Simulation summary

crystal, symmetry, case, functional, remark, result
Mo5 Ta1 Ti2, I4/mmm, -, HSE, -, E_form -0.07 eV per atom
lithium hafnium chloride, P-31m, -, HSE06+D3, -, calculated lowest direct bandgap 5.677 eV
phosphorus, R-3m, at 4 gigapascals, r²SCAN+D3(BJ), -, lowest optical-branch frequency at the BZ center (negative for an imaginary mode) 56.11 1/cm
C1 N1 Nb2 Ru2, Pm, -, HISS, -, calculated VBM–CBM gap 0.00 eV
Pt3 S2 Se4, C2/m, -, r²SCAN+rVV10, doubtful: it includes the strain energy of another functional's geometry, E_form -0.46 eV per atom
Ag2 Ba1 F2 Mg1 Te2, P4mm, -, r²SCAN, -, lowest optical-branch frequency at the BZ center (negative for an imaginary mode) -181.7 1/cm
CuSc3As2Te2, P-4m2, -, optB88-vdW, -, electron effective mass 1.88 m_e
Ge2 Ni3 Pt3 Si1, P-62m, -, GGA-PBEsol, -, lowest optical-branch frequency at the BZ center (negative for an imaginary mode) 76.64 1/cm; ρph(300 K) in the ab plane 25.92 μΩ·cm; 300 K lattice-scattering resistivity along c 20.88 μΩ·cm; e-ph coupling constant 0.296; average distance an electron travels between collisions at 300 K 8.450 nm
Cu2SnSiP4, I-4, -, WC, doubtful: it includes the strain energy of another functional's geometry, E_form -0.08 eV per atom
BaScAgS2Te, Cmcm, -, DFT-LDA, -, electron effective mass 0.88 m_e
Ag1 Al5 Ta1 Ti1, P4/mmm, -, SevenNet-l3i5 (machine-learned potential), -, G_VRH 30.30 GPa; Hill-averaged Young's modulus 83.87 GPa; C11 153.2 GPa; C12 134.1 GPa; C13 85.84 GPa; C33 168.6 GPa
S1 Te3 Zn4, Amm2, -, PET-OMat-S (machine-learned potential), -, E_form -0.51 eV per atom
La2SeSCl2, Pmn21, -, optB88-vdW, -, electron effective mass 0.76 m_e
As2 Hg1 Mg1 P2 Sn2, C2, -, DFT-LDA, -, "E_mix (ref. MgHgSn2As4 and MgHgSn2P4, both I-4) 2.672 meV atom⁻¹"
Ca1 Cu4 Zn2, I4/mmm, -, HSE, without LO-TO splitting, highest Γ-point phonon frequency 243 1/cm
hexagonal ZrP, P63/mmc, -, PET-MAD-S 1.6 (machine-learned potential), -, E_form -1.57 eV per atom
Be2SbN3, Cmc21, on the lattice of Be2PN3, DFT-LDA, -, calculated VBM–CBM gap 2.50 eV
Br5 Cs2 S1 Ta1, I4mm, -, PET-OMat-S+D3(BJ) (machine-learned potential), -, E_form -1.61 eV per atom
Ba4 S3 Sr2 Te3, Cm, -, TM, -, hole eff. mass (directional harmonic avg.) 0.485 m_e
Cd1 O4 Zn3, R-3m, -, DFT-LDA, -, electron effective mass 0.15 m_e
Ca1 Cu4 Rh1, F-43m, -, PET-MAD-S 1.6 (machine-learned potential), -, lowest optical-branch frequency at the BZ center (negative for an imaginary mode) 97.43 1/cm
ZrSi2C3, Imm2, -, SevenNet-0 (machine-learned potential), without LO-TO splitting, highest Γ-point phonon frequency 777 1/cm
Ca3 N3 Ta1, Cmcm, -, GGA-PBEsol, -, calculated VBM–CBM gap 0.64 eV
Al1 B1 Ga1 In1 P4, Pm, -, GFN1-xTB (tight binding), -, cell volume per atom 20.3 Å³/atom